First-principles data

NaLiHg₂F₆ (R3̄) was studied in r²SCAN, where its electron mass (in the ab plane) equals 0.53 m_e and its electron mass (along c) equals 0.60 m_e. Within r²SCAN, Ba₄Ti₁₁O₂₆ (P1) is found to have an electron mass (at 13° from a) of 5.3 m_e and an electron mass (at 15° from the normal to the ac plane) of 12 m_e. La₄Ga₆O₁₅ (Ima2) was studied in r²SCAN, where its electron mass (along a) equals 0.38 m_e, its electron mass (along b) equals 0.40 m_e and its electron mass (along c) equals 0.43 m_e. Within r2SCAN+rVV10, Ba₃Ta₂S₈ (P2/m) is found to have an electron mass (along b) of 0.40 m_e, an electron mass (at 7° from [101]) of 0.50 m_e and an electron mass (at 10° from [10−1]) of 0.83 m_e. K₃AsBr₆ (P2₁/c) was studied in r2SCAN+rVV10, where its electron mass (along b) equals 1.1 m_e, its electron mass (at 14° from a) equals 2.5 m_e and its electron mass (at 14° from the normal to the ab plane) equals 4.3 m_e. Within r2SCAN+rVV10, C₁₀H₁₄N₂O₃ (P1̄) is found to have an electron mass (at 5° from a) of 5.9 m_e and an electron mass (at 14° from the normal to the ac plane) of 30 m_e. Within r2SCAN+rVV10, CsCrSe3 (P-1) is found to have an electron mass (at 6° from a) of 1.6 m_e and an electron mass (at 16° from the normal to the ab plane) of 6.7 m_e. Within r²SCAN, MgF2 (Pbcn) is found to have an electron mass (along c) of 0.53 m_e, an electron mass (along b) of 0.54 m_e and an electron mass (along a) of 0.55 m_e. KMnTeO₆ (P312) was studied in r²SCAN, where its electron mass (in the ab plane) equals 1.8 m_e and its electron mass (along c) equals 16 m_e. Within r²SCAN, Ca₂AgRuO₆ (R3) is found to have an electron mass (in the ab plane) of 2.2 m_e and an electron mass (along c) of 1.2 m_e. Within r2SCAN+rVV10, C₇H₄BrF₂NO (P2₁2₁2₁) is found to have an electron mass (along c) of 5.8 m_e, an electron mass (along a) of 6.6 m_e and an electron mass (along b) of 11 m_e. Rb₃HTe₂O₈ (C2/m) was studied in r²SCAN, where its electron mass (at 19° from a) equals 0.59 m_e, its electron mass (at 19° from the normal to the ab plane) equals 0.64 m_e and its electron mass (along b) equals 0.66 m_e.